DFT results

Task: estimate the harmonic transition-state theory on r2SCAN+rVV10//rev-vdW-DF2 result for the reaction Mo(CH2CHCH2)Cp(CO)2* → Mo(CH2CHCH2)(CO)2* + (Cp)* on Mo(321) (remark: the same calculation in rev-vdW-DF2 missed its lab check on barriers).
Answer: common logarithm of the rate constant of the back reaction in s⁻¹ per site, at 300 °C and unit coverages -6.7

Q: What does harmonic transition-state theory on r2SCAN+rVV10//rev-vdW-DF2 give for the step SiH₄* + F* -> SiH₃* + HF* on Si-terminated tetragonal MoSi₂(112) at 16.9 F per nm² precoverage (1.24 nm² cell) (remark: the same calculation in rev-vdW-DF2 missed its lab check on clean surfaces' barriers; the surface itself rearranges; the layer rearranges into a higher form than its reference, and a lower one may exist; the layer has a lower arrangement that the search missed; the layer rearranges into a lower form than its reference; may include a further rebuilding of the surface; the barrier may be too low, as DFT didn't follow the whole path)?
A: The common logarithm of the rate constant of the back reaction in s⁻¹ per site, at 300 °C and unit coverages is -1.4.

Task: estimate the harmonic transition-state theory on optB88-vdW//rev-vdW-DF2 result for the reaction Ru(EtCp)(dmpd)* → Ru(CH3C(CH)CHC(CH2)CH3)(EtCp)* + H* on Ru(10-15) (dmpd: 2,4-dimethylpentadienyl) (remark: the same calculation in rev-vdW-DF2 missed its lab check on barriers; an adsorbate's ring lies on the surface, and has nearly left its metal).
Answer: common logarithm of the rate constant of the back reaction in s⁻¹ per site, at 300 °C and unit coverages -2.4

Q: What does harmonic transition-state theory on rev-vdW-DF2 give for the surface reaction SiCl₄* → SiCl₃* + Cl* over PtSi(011), Si-terminated, axes b < a < c, with a preadsorbed Pt density of 10.1 per nm² (1.58 nm² cell) (remark: this method missed its lab check on clean surfaces' barriers; the surface itself rearranges; an adsorbed state may be short-lived)?
A: The common logarithm of the rate constant of the back reaction in s⁻¹ per site, at 300 °C and unit coverages is -5.3.

Q: What does harmonic transition-state theory on optB88-vdW//rev-vdW-DF2 give for the reaction AlH(CH3)2Cl* + NiCl* → Al(CH3)2Cl* + NiHCl* on Al-terminated NiAl(100) (remark: the same calculation in rev-vdW-DF2 missed its lab check on barriers; further bonds break past the saddle)?
A: The common logarithm of the rate constant of the back reaction in s⁻¹ per site, at 300 °C and unit coverages is 5.4.

Task: estimate the harmonic transition-state theory on r2SCAN+rVV10//rev-vdW-DF2 result for the reaction Hf(NH3)I* → Hf(NH3)* + I* on Hf/N-terminated HfN(100) (remark: the same calculation in rev-vdW-DF2 missed its lab check on barriers; a lower minimum than the products' lies just after the saddle).
Answer: common logarithm of the rate constant of the back reaction in s⁻¹ per site, at 300 °C and unit coverages 13.1

Task: estimate the harmonic transition-state theory on rev-vdW-DF2 result for the reaction TiCpCl3* + SiCl3* → TiCpCl2* + SiCl4* on Si/Ti-terminated Ti5Si3(0001) (remark: this method missed its lab check on barriers; the program warned about an electronic state; an adsorbate's ring lies on the surface, and has nearly left its metal; close to its periodic image, so may depend on the cell's size; only an estimate, as no saddle converged).
Answer: common logarithm of the rate constant of the back reaction in s⁻¹ per site, at 300 °C and unit coverages -4.6

Task: estimate the harmonic transition-state theory on RPBE//rev-vdW-DF2 result for the Co(CO)₂* → Co(CO)* + CO* step on a mixed Al/Co-terminated CoAl(110) slab carrying 5.5 co-adsorbed AlCl per nm² (0.91 nm² cell) (remark: no saddle, as the path falls straight to the products).
Answer: common logarithm of the rate constant of the back reaction in s⁻¹ per site, at 300 °C and unit coverages 8.1